At the DFT (r2SCAN) level, the (102) surface of CsKSr2Mg8Al6Si2N16 (space group P2/m) (another cut) (remark: may be polar) shows a surface energy of 1.46 J/m^2.